According to r²SCAN, CaAuZn2Sn (I4mm) has a resistivity–mean free path product along the worst axis of 13.6 ×10⁻¹⁶ Ω m².
At the r²SCAN level, Ti2Ga3 (P4/m) shows an average net Bader charge per Ti atom of 1.05 e and an average net Bader charge per Ga atom of -0.70 e.
At the r²SCAN+U level, Ac2 Ni1 O6 Pb1 (C2/m) shows a V/N of 14 Å³/atom.
According to r²SCAN, Au3 Ge3 Sr1 (P2₁/m) has an average net Bader charge per Sr atom of 1.44 e, an average net Bader charge per Au atom of -0.77 e and an average net Bader charge per Ge atom of 0.29 e.
According to r²SCAN+rVV10, As1 Te2 Ti2 (R3̄m) has an ε1 at 633 nm of 7.9 and an Im(ε) at 633 nm of 15.
At the r²SCAN+rVV10 level, Cu2 Ge1 Se1 Te2 (Cmc2₁) shows an absorption cross section per unit volume of a small sphere in water from 400 to 700 nm of 11 μm²/μm³ and an absorption cross section per unit volume of a small sphere in water from 700 to 1350 nm of 4.5 μm²/μm³.
At the r²SCAN level, MgPt4Al3 (Pmma) shows a Pt-5d N(EF) per eV per Pt atom of 0.19 and an Al-3p N(EF) per eV per Al atom of 0.24.
At the r²SCAN level, Ir3 Pt1 Sb4 Sr2 (P4̄m2) shows a spectral extent of optical hyperbolicity of 0.00 eV and an average interband ε₂ between 800 and 2500 nm of 32.